ordered Zr0.75Ti0.25S2 [#166], free-standing 2D crystal, 1 layer / r2SCAN+rVV10 / cleavage energy: 0.26 J/m²